First-principles data

A vacancy of Si next to interstitial Li in α-quartz SiO2 (P3221) (charge -2, spin 1/2, about C1 symmetry, nucleus: Si with 4 O at 1.59 to 1.65 Å, 3.59 Å from the atom with the most spin) was studied in HSE06 (remark: HSE06, which gave the structure, may spread the hole too far; the isotropic part lacks core polarization), where its ²⁹Si isotropic hyperfine coupling constant equals 0.37 MHz and its anisotropic ²⁹Si hyperfine constant b (A∥ = a + 2b) equals -3.48 MHz. Within ωB97M-V//r2SCAN+rVV10, atomic H adsorbed on Si(100)-(2×1), with one OH and one H on each dimer, and every OH on the same side of the row (coverage 0.85 per nm²) (remark: not checked against measurements; a bond of the surface opens) is found to have an E$_{slab}$+ads − E$_{slab}$ − E$_{ads}$,free of -1.25 eV and an E$_{ads}$ (vs. ½ H$_2$) of 1.11 eV. Within HSE06 on r2SCAN geometries, an O atom (bonded to 1 Ga and 3 Zn; 2.84 Å from the defect) at an O vacancy holding one H (charge -1; as H on metal; the missing O was bonded to 2 In and 2 Zn; nearest metals Zn at 1.7 Å, Zn at 1.9 Å, In at 2.7 Å, In at 2.7 Å and Ga at 3.2 Å) in amorphous InGaZnO$_4$ generated with a cooling rate of 270 K/ps (remark: such values missed their lab check; a learned potential made the glass; metals trap two of the electrons, and in HSE06 such forms are almost never as stable as charge +1; includes a lasting rearrangement of the glass; the sign means little, as η is near 1) is found to have a ¹⁷O quadrupolar coupling constant C_Q of 3.16 MHz. Within transition-state theory on rev-vdW-DF2//r2SCAN+rVV10, the reaction N-H* + IMe → N* and (IMe·H)* (IMe = 1,3-dimethylimidazol-2-ylidene) on amorphous Si$_3$N$_4$ with 4.3 NH$_2$ and 4.3 NH per 100 Å² of surface (1.16 nm² cell, gas at 10 Pa) (remark: this method missed its lab check on sticking probabilities; its edge-sharing tetrahedra may be unusually reactive; one patch of a glass that a learned potential made; the product can fall back, so it assumes a further step that takes 1 s; the slab has a lower form) is found to have a common logarithm of the net per-site reaction rate in s⁻¹ at 150 °C, competition from other reactions ignored of -8.3, a common logarithm of the net per-site reaction rate in s⁻¹ at 250 °C, competition from other reactions ignored of -9.3, a common logarithm of the net per-site reaction rate in s⁻¹ at 350 °C, competition from other reactions ignored of -10.0 and a common logarithm of the net per-site reaction rate in s⁻¹ at 450 °C, competition from other reactions ignored of -10.5. the second activated complex formed as HBr splits the indium–arsenic bond of InCl$_2$(H$_2$O)-AsH$_2$ (a cluster mimicking InAs) in aqueous solution (3 further explicit waters, etchant at 1 mol/L, its parts already together, a path on which the metal first binds the new group; at this point: H transfer) was studied in B3LYP-D4/C-PCM, where its length of the In–As bond to the leaving group equals 2.595 Å and its absolute value of the imaginary frequency equals 715 cm^-1. S-adsorbed Mo(110) (θ = 1.2 S/nm², initially adsorbate-free surface) (0.84 nm² cell) was studied in RPBE//r2SCAN+rVV10 (remark: r2SCAN+rVV10 missed its lab check on level shifts), where its work function Φ equals 4.49 eV and its work function shift with respect to the unmodified surface equals 0.11 eV. Within transition-state theory on r2SCAN+rVV10 with PBEsol's prefactor, a single adatom of Ru at a step of type A (square microfacet) on Ru(0001), its edge row having Ag in every third site (remark: this method missed its lab check on barriers; the adatom is metastable, as it's lower once it enters or rearranges the surface; the slab's magnetism may be an artefact; the added element's arrangement is assumed) is found to have a jump rate per path parallel to the step at its foot, 25 °C of 1.9e-11 s⁻¹, a jump rate per path parallel to the step at its foot, 100 °C of 9.7e-07 s⁻¹, a jump rate per path parallel to the step at its foot, 250 °C of 0.23 s⁻¹ and a jump rate per path parallel to the step at its foot, 400 °C of 220 s⁻¹. Within a collision-limit estimate on ωB97M-V//PBE0-D3(BJ) with Lindemann falloff, the gas-phase reaction CuO → Cu + O (remark: not checked against measurements) is found to have an upper bound on the rate constant as log10(k/s⁻¹), 300 °C, 100 Pa N$_2$ of -18.7. Within unimolecular rate theory on ωB97M(2)//PBE0-D3(BJ), gaseous CH3NHCCH (10 Pa in 100 Pa of N2) (remark: the same calculation in ωB97M-V missed its lab check on main-group rates; faster routes may be missing) is found to have a common logarithm of the upper bound to the total one-step unimolecular thermal decomposition rate in s⁻¹ at 100 °C of -22.5, a common logarithm of the upper bound to the total one-step unimolecular thermal decomposition rate in s⁻¹ at 200 °C of -14.1, a common logarithm of the upper bound to the total one-step unimolecular thermal decomposition rate in s⁻¹ at 300 °C of -8.7, a common logarithm of the upper bound to the total one-step unimolecular thermal decomposition rate in s⁻¹ at 400 °C of -5.1 and a temperature at which the maximum estimate of the total one-step unimolecular dissociation rate reaches 0.01 s⁻¹ of 530 °C. Within r2SCAN+rVV10, the band of the Hf-Cl stretch of Cl bonded to Hf (one mode per cell) at the reacting site after the step O-H* + O-HfCl3* → (O)2HfCl2* + HCl (earlier: HfCl4 binds at O-H and loses Cl as HCl) on hydroxylated α-Al$_2$O$_3$(0001) surface with 15.3 bridging OH groups per nm² (1.4 nm² cell) (remark: the product may have lower forms; less sure, as it couples to atoms that were held) is found to have a contrib. of named motion to band of 62 %. Within r2SCAN on r2SCAN+rVV10 geometries, a C atom (bonded to H, O and 2 C) of intact adsorbed AlMe2(OiPr) on NH$_2$-terminated AlN(0001) with NH$_3$ replacing NH$_2$ on one in four of the top Al atoms (coverage 1.00 per nm²) (remark: the slab has an unscreened polarization field) is found to have a Bader charge on C in the ground state of 0.61 e, an atoms-in-molecules (AIM) charge on C with the core vacancy present and its charge counted of -0.52 e and an extra electrons in the adsorbate's Bader volumes with the core hole relative to the ground state (overestimate of charge transfer) of 0.09. Within harmonic transition-state theory on optB88-vdW//rev-vdW-DF2, the reaction NO* → N* + O* on Si-terminated CoSi2(111) (remark: the same calculation in rev-vdW-DF2 missed its lab check on barriers; the surface itself rearranges) is found to have a log10 of the reverse rate constant in s⁻¹ at 300 °C, per site at unit coverages of -3.3. Within r2SCAN+rVV10, the (100) face of cubic TaN carrying 20.8 adsorbed fluorine atoms per nm², with no adsorbates beforehand (0.77 nm² cell) (remark: a rebuilt layer, which a real surface needn't reach; r2SCAN+rVV10's magnetism here may be an artefact; the slab may be too thin; the starting surface has a lower form) is found to have a back-bond scission count per cell of 20. Butanal adsorbed on amorphous HfO$_2$ surface with an OH density of 6.7 nm⁻² (1.19 nm² cell, gas at 10 Pa) was studied in transition-state theory on rev-vdW-DF2//r2SCAN+rVV10 (remark: not checked against measurements; one patch of a glass that a learned potential made), where its log10 of the equilibrium fractional coverage of the molecular (non-dissociated) precursor state at 250 °C, ignoring its reactions equals -4.7. Within transition-state theory on rev-vdW-DF2//r2SCAN+rVV10 (no better than guessing on published processes), the initial uptake of bis(ethylbenzene)molybdenum after the inhibitor acetylacetone (enol) (100 Pa; a layer with a one-molecule gap in each cell wherever it stays) on bare TiN(100) versus amorphous SiO2 with 4.1 OH per nm² (precursor at 10 Pa) (remark: this method missed its lab check on sticking probabilities; first steps on ideal surfaces, not a film's selectivity; one patch of a glass that a learned potential made; the limits are for a further step that takes 1 s or no time; the slab has a lower form; this approach missed its lab check on selectivity; uptake on SiO2 is rough; uptake on TiN(100) is rough) is found to have a lower limit of lg(r_TiN(100)/r_SiO$_2$) at 150 °C of -17.4, a lower limit of lg(r_TiN(100)/r_SiO$_2$) at 250 °C of -14.1, a lower limit of lg(r_TiN(100)/r_SiO$_2$) at 350 °C of -11.8, an upper limit of the common logarithm of the ratio of the uptake rate on the (100) surface of TiN to that on SiO$_2$ at 150 °C of -15.0, an upper limit of the common logarithm of the ratio of the uptake rate on the (100) surface of TiN to that on SiO$_2$ at 250 °C of -9.5 and an upper limit of the common logarithm of the ratio of the uptake rate on the (100) surface of TiN to that on SiO$_2$ at 350 °C of -5.7. N on O's site in amorphous In-Ga oxide (In:Ga = 1:1) (at an O site originally bonded to Ga at 1.84 Å, Ga at 1.85 Å, In at 2.18 Å) was studied in r2SCAN (remark: a learned potential made the glass; not checked against measurements, and a related check on crystals missed; the RPA puts such levels lower in energy; one site in one model), where its E$_c$ − ε(+/-) equals 1.12 eV.